Calculated properties

diamond cubic silicon (Fd-3m, No. 227), N-C pair (NSi–CSi), charge 0, C3v symmetry, local vibrational mode: the 2nd highest of 2, 2-fold degenerate by RPBE at r²SCAN's lattice -> ω<sub>harm</sub> (64-site cell, 1 k-point) 657 1/cm
α-cristobalite SiO2(101) with 4.9 single silanols per nm², band of the torsion of OH bonded to Mo (one mode per cell) at the reacting site after the step O-MoCl4* + H2O → O-MoCl3(OH)* + HCl (earlier: MoCl5 binds at O-H and loses Cl as HCl), 1.6 nm² cell by DFT-PBEsol (remark: such values missed their lab check in r2SCAN+rVV10; the product may have lower forms; less sure, as it couples to atoms that were held) -> harmonic frequency 849 1/cm